DFT results

KNa2CoO4 [I-42m] / r²SCAN+U shifted to the HSE06 gap / n(0): 1.97 / high-frequency dielectric constant: 3.89 / refractive index at a wavelength of 589 nm: 2.23 / optical birefringence (λ → ∞): 0.233 / Δn at 589 nm: 0.385 / photon energy at which the direct absorption coefficient reaches 1 μm⁻¹: 2.36 eV
RhZn₃ [Pm3̄m] / r2SCAN / average volume per atom: 13.4 Å³ per atom
C₁₈H₂₄FeN₁₄O₆ [R3̄] / r²SCAN+rVV10 / mean atoms-in-molecules (AIM) basin volume for Fe: 8.3 Å^3 / mean atoms-in-molecules (AIM) basin volume for C: 10.2 Å^3 / mean atoms-in-molecules (AIM) basin volume for O: 15.7 Å^3 / mean atoms-in-molecules (AIM) basin volume for N: 11.7 Å^3 / mean atoms-in-molecules (AIM) basin volume for H: 5.0 Å^3
TlAsO₃ [R3̄] / r²SCAN+rVV10 / modulus of rigidity (G): 32.0 GPa / modulus of elasticity in tension: 76.8 GPa / Poisson's ratio: 0.20 / crystal density: 6.99 g cm⁻³ / bulk modulus of elasticity: 19.4 GPa / universal elastic anisotropy (AU): 6.1
VAu₄ [I4/m] / r2SCAN / bulk resistivity times mean free path along the axis where the product is largest: 22.3 ×10⁻¹⁶ Ω m²
KMgP₃O₉ [P6̄c2] / GW (G₀W₀@r²SCAN) / theoretical direct band gap: 9.15 eV / quasiparticle weight at the valence band maximum: 0.82 / renormalisation factor Z at the conduction-band minimum: 0.88
ZrSi2 [Cmmm] / r2SCAN / real part of the dielectric function at 633 nm: 3.8 / absorptive part ε2 of the complex permittivity for 633 nm light: 24
Li2NpN2 [P-3m1] / r²SCAN shifted to the HSE06 gap / n(0): 2.74 / high-frequency dielectric constant: 7.49 / refractive index at a wavelength of 589 nm: 3.12 / optical birefringence (λ → ∞): 0.712 / Δn at 589 nm: 1.114 / photon energy at which the direct absorption coefficient reaches 1 μm⁻¹: 2.49 eV
W2Cr3Ge [R-3m] / r2SCAN / average volume per atom: 13.2 Å³ per atom
LaPd6Si4 [P-6m2] / r2SCAN / absorption cross section per particle volume (C_abs/V) for a small sphere immersed in water, 400 to 700 nm: 18 μm²/μm³ / absorption cross section per particle volume (C_abs/V) for a small sphere immersed in water, 700 to 1350 nm: 6.4 μm²/μm³
NaCeTeS [R3m] / HSE06 / theoretical direct band gap: 2.35 eV
Hg3(AsO4)Cl [P213] / HSE06 / theoretical electronic band gap: 3.34 eV